First-principles data

With BEEF-vdW, we obtain for a (110)-oriented surface of Sc-Pd-Ga compound Sc₅PdGa₄ (space group P4/mmm) (4.7 Å thick film) (remark: doubtful: it includes the strain energy of another functional's geometry) a surface energy γ of 1.23 J/m2.